Simulation summary

Ca4PdO6 (R-3c) | r²SCAN | volume per atom: 12.6 A^3/atom